At the scalar-relativistic r²SCAN level, the As + Tc system (two neutral atoms in free space) (lowest-energy electronic state found) shows an energy of the next electron configuration found above the lowest (0.9 Å apart) of 0.31 eV, an energy of the next electron configuration found above the lowest (1 Å apart) of 0.27 eV, an energy of the next electron configuration found above the lowest (1.1 Å apart) of 0.57 eV, an energy of the next electron configuration found above the lowest (1.2 Å apart) of 0.34 eV, an energy of the next electron configuration found above the lowest (1.4 Å apart) of 0.70 eV and an energy of the next electron configuration found above the lowest (1.5 Å apart) of 0.33 eV.

At the RPBE ΔSCF on r²SCAN+rVV10 geometries level, an O atom (bonded to C and Si, and to 2 Mo of the surface) of intact adsorbed Si(OEt)4 on adsorbate-free Mo(110) (0.89 nm⁻² coverage) (remark: its lab check passed, but had no case like this; partly dissociated, with a bond stretched by over 18%) shows a core-level O 1s binding energy (from the Fermi level, calibrated to one measured line) of 531.97 eV.

According to HSE06-D3(BJ)//r²SCAN+rVV10, the reaction O-H* + Ru(cymene)(chd) → O-Ru(chd)(cymene·H)* (Ru(cymene)(chd) = (1,3-cyclohexadiene)(p-cymene)ruthenium) on amorphous HfO2 with 6.7 OH per nm² (1.19 nm² cell) (remark: not checked against measurements; one patch of a glass that a learned potential made) has a reaction energy (from the separated reactants to the adsorbed products) of -0.20 eV.

According to r²SCAN on r²SCAN+rVV10 geometries, the reaction Si-O + H2O → Si-OH + H-O of one molecule with one Si-O bond in amorphous HfSiO4 (at one 1.68 Å bond picked for a low product, with the attacked Si bonded to 4 O, and the leaving O to 2 Si at an angle of 130° to the bond) (remark: barely checked against measurements; a learned potential made the glass; other bonds change too; probably about 0.2 eV too low, to judge by coupled cluster on molecules; the search is unsure in glasses with a metal) has a transition-state energy (relative to the free gas and the empty glass) of 2.12 eV.

According to r²SCAN on r²SCAN+rVV10 geometries, intact adsorbed hexafluoroacetylacetone (enol) on OH-terminated amorphous SiO2 (4.1 OH nm⁻²) (0.69 nm⁻² coverage) (remark: one small patch, and a learned potential made the glass; the surface is metastable, as it has a lower form) has a shift of the vacuum level by the adsorbate (relative to the adsorbate-free surface) of 0.11 eV.

At the rev-vdW-DF2//r²SCAN+rVV10 level, Mo(CO)6 adsorbed on amorphous Ta2O5 with 4.7 OH per nm² (1.27 nm² cell) (remark: not checked against measurements; one patch of a glass that a learned potential made; the slab has a lower form) shows a molecular adsorption energy (negative if bound) of -0.61 eV.

According to r²SCAN, fcc-Cu(111)/H/fcc-Cu(111) with an interfacial H areal density of 3 nm⁻² (layers listed bottom to top, parallel close-packed rows, the two electrodes aligned) (remark: an idealized interface) has a net Bader charge per area of the H of -0.8 e/nm².

According to optB88-vdW on rev-vdW-DF2 geometries, an ordered monolayer of the sulfonic acid C12H26O3S (R-SO3H → RSO3* + H*, R = dodecyl, H* on a surface anion) on bare α-Al2O3(0001) (remark: not checked against measurements; a small difference, which magnifies errors) has a reaction energy per added molecule (on going from 2.56 to 3.41 per nm², negative if favourable) of -4.7 eV and a reaction energy per added molecule (on going from 3.41 to 5.11 per nm², negative if favourable) of -2.8 eV.

According to PBE0-D3(BJ)//ωB97X-D3(BJ), dissociative electron ionisation of an isolated TaCl4(OCH2CF3) molecule giving neutral TaCl3(OCH2CF3), Cl⁺ and 2 outgoing electrons (remark: not checked against measurements) has a thermochemical threshold energy at 0 K of 16.84 eV.

At the HSE06-D3(BJ)//r²SCAN+rVV10 level, the reaction O-H* + O-Sn(NMe2)3* → (O)2Sn(NMe2)2* + HNMe2 (later ligand exchange; following O-H* + Sn(NMe2)4 → O-Sn(NMe2)3* + HNMe2; the grafted Sn is bonded to one O and one OH of the surface) on hydroxylated β-Ga2O3(010), with 5.8 terminal OH and 5.8 bridging OH per nm² (1.37 nm² cell) (remark: not checked against measurements) shows a desorption energy of the gaseous product of 1.52 eV.

At the r²SCAN level, the jump of one host Pd atom into a neighboring Pd vacancy in PdAl (P213) (3 Å jump with fractional vector 0.2, -0.3, 0.5) (remark: not checked against measurements) shows an energy barrier of 1.99 eV.

According to optB88-vdW//rev-vdW-DF2, the reaction Ru(CH2CHCHCH2)(PhEt)* + O* → Ru(cyclo[C(CH2CH2)CHCHCHCHCH])(CH2CHCHCH2)* + OH* on Ru(10-15) (PhEt: ethylbenzene) (remark: this method puts whole depositions too far uphill; a bond is so stretched that an adsorbate may be little more than its pieces) has a reaction energy (each species adsorbed separately) of -0.88 eV.

According to r²SCAN+rVV10, lutetium-doped wurtzite AlN (25% of cation sites) (no applied stress, one quasirandom Al36Lu12N48 supercell, single-domain homogeneous reversal by way of the h-BN-type structure) (remark: this method missed its lab check; real films switch at far lower fields) has an intrinsic coercive field from the path's steepest slope (forward) of 23.5 MV/cm and an intrinsic coercive field from the path's steepest slope (backward) of 21.9 MV/cm.

At the HISS level, a regular Si-Si bond near the interface of SiO2 on Si0.75Ge0.25(001) strained to Si (1.6 Å into the Si0.75Ge0.25 from interface 1, total charge 0, reaction: Si-Si + HCl → Si-Cl + H-Si) (remark: one path at one site in one model; not checked against measurements) shows an energy of the initial state relative to the neutral site alone and HCl in the gas of 0.68 eV and an energy of the final state relative to the neutral site alone and HCl in the gas of 1.17 eV.

At the LAK on r²SCAN geometries level, an In atom (with a share of the trapped electrons; neighbours O at 2.11, 2.13 and 2.18 Å; nearest metal In at 2.87 Å; 6.32 Å from the defect) at interstitial H (charge -1; as a hydroxyl; nearest metals Ga at 2.6 Å, In at 2.6 Å, Ga at 2.6 Å, In at 2.7 Å and Ga at 3.1 Å) in amorphous In-Ga-Zn oxide (In:Ga:Zn = 2:2:1) (remark: such values missed their lab check, which had only other elements; a learned potential made the glass; it may ionize in a larger cell; metals trap two of the electrons, and in HSE06 such forms are almost never as stable as charge +1) shows a quadrupole coupling C_Q of ¹¹⁵In of -301 MHz and a field-gradient asymmetry η of 0.11.

At the TASK level, V_Ga near the a-HfO2/a-InGa3Zn2O8 interface (at a depth of 3.0 Å in amorphous InGa3Zn2O8 from interface 1) (remark: one site in one model; shallow levels aren't counted; includes a wider rearrangement of the stack) shows a stable charge with the Fermi level at the VBM of amorphous InGa3Zn2O8 of 0.00 e and a stable charge with the Fermi level at the CBM of amorphous InGa3Zn2O8 of -3 e.

At the PBEsol + Boltzmann transport with a constant mean free path level, Zr7As4 (C2/m, #12) (crystal structure from r²SCAN, cell edges b, c, a in order of increasing length) (remark: not checked against measurements) shows a transverse orbital magnetoresistance Δρ/ρ (averaged over three axes, with field times mean free path at 100 T nm) of 4.3 %, a transverse orbital magnetoresistance Δρ/ρ (averaged over three axes, with field times mean free path at 1000 T nm) of 97 %, a longitudinal orbital magnetoresistance Δρ/ρ (averaged over three axes, with field times mean free path at 100 T nm) of 2.3 % and a longitudinal orbital magnetoresistance Δρ/ρ (averaged over three axes, with field times mean free path at 1000 T nm) of 38 %.

At the RPBE on rescaled rev-vdW-DF2 geometries level, As in place of one Si atom in the top plane of the Mo/Si-terminated tetragonal MoSi2(110) surface (remark: the same calculation in rev-vdW-DF2 missed its lab check on pure metals) shows a substitution energy (As taken from gaseous AsH3 minus 3/2 H2, Si returned to solid Si) of -0.25 eV and a segregation energy (from the like site 4.5 Å deep, negative if this site is favored) of -0.76 eV.

At the rev-vdW-DF2//r²SCAN+rVV10 level, the etch step (*Si)2(*SiCl)Si• + COF2(g) → (*Si)2(*SiCl)SiF + COF(g) (the dangling bond taking F from COF2) on (2×1) Si(100) with one chlorine atom chemisorbed on each atom of the surface dimers (periodic slab with a lateral area of 1.18 nm²) (remark: not checked against measurements) shows a reaction energy (from the separated reactants to the separated products) of -0.40 eV, a reaction energy (from the separated reactants to the adsorbed products, before desorption) of -0.55 eV and a desorption energy of the gaseous product of 0.15 eV.

According to ωB97M-V//ωB97X-D3(BJ), the gas-phase dissociative ionization e⁻ + Ni(EtCp) → Ni + EtCp⁺ + 2 e⁻ (remark: not checked against measurements; unsure, as CCSD(T) disagrees; a ground state's spin is unsure) has a thermochemical threshold energy at 0 K of 10.73 eV.

According to r²SCAN+rVV10 on rescaled rev-vdW-DF2 geometries, H in place of one Rh atom 4.3 Å below the Rh(111) surface (H sits at the side of the vacancy, whose formation is included) (remark: the same calculation in rev-vdW-DF2 missed its lab check on pure metals; the slab may have a lower magnetic state) has a substitution energy (H taken from gaseous ½ H2, Rh returned to solid Rh) of 1.92 eV.

At the r²SCAN+rVV10 level, WCl5 adsorbed on a full inhibitor layer of butanethiol (bound by BuSH → C4H9S* + ½ H2; 5.6 per nm²), less one molecule per cell, on TiN(100) (clean surface) (lateral cell area: 1.78 nm²) (remark: its electronic state is in doubt; the reference layer relaxed to a lower form) shows a shortest distance from the molecule's Cl to an inhibitor's H of 2.83 Å, a height of the precursor's W above the undisturbed layer's top heavy atom of 2.3 Å and a net Bader charge of the adsorbed molecule of -0.38 e.

At the HSE06 on r²SCAN geometries level, a Zn atom (bonded to 3 O and 1 H; to 4 O without the defect; 1.73 Å from the defect) at an O vacancy holding one H (charge +1; as H on metal; the missing O was bonded to 4 Zn; nearest metals Zn at 2.1 Å, Zn at 2.3 Å, Zn at 2.4 Å, Zn at 2.6 Å and Zn at 3.3 Å) in amorphous phase of In-Ga-Zn-O with 1:1:4 cation stoichiometry (remark: such values missed their lab check; a learned potential made the glass; includes a lasting rearrangement of the glass) shows a quadrupole coupling C_Q of ⁶⁷Zn of -18.2 MHz.

According to r²SCAN+rVV10, lanthanum-doped wurtzite AlN (16.7% of cation sites) ((0001) growth plane, -2% biaxial strain, disorder represented by a single quasi-random Al40La8N48 supercell) (remark: not checked against measurements) has a lattice constant a of 3.180 Å and a lattice constant c of 5.262 Å.